Calculated properties

PBEsol gives GaAl₂As₃ [P3m1] (+1.6% biaxial strain parallel to (11-20)) a strain normal to the (11-20) plane of -0.923 %.
r2SCAN predicts that wurtzite CdTe [P6₃mc] (+0.75% biaxial strain parallel to (11-20)) has a strain normal to the (11-20) plane of -0.732 %.
r2SCAN gives delafossite YCuO₂ [R-3m] (+1% biaxial strain parallel to (11-20)) a strain normal to the (11-20) plane of -0.814 %.
HSE06 predicts that CdZn₄S₃Te₂ [R3m] (-1.5% biaxial strain parallel to (11-20)) has a strain normal to the (11-20) plane of 1.337 %.
r2SCAN gives delta′-NbN (-0.5% biaxial strain parallel to (11-20)) a strain normal to the (11-20) plane of 0.312 %.
r2SCAN+D3(BJ) predicts that cinnabar-type HgSe (+1.5% biaxial strain parallel to (11-20)) has a strain normal to the (11-20) plane of -0.899 %.
r2SCAN gives Ga₅P₃Sb₂ [R3m] (+2% biaxial strain parallel to (11-20)) a strain normal to the (11-20) plane of -1.046 %.
r2SCAN gives bromellite (BeO) (+1.5% biaxial strain parallel to (11-20)) a strain normal to the (11-20) plane of -0.627 %.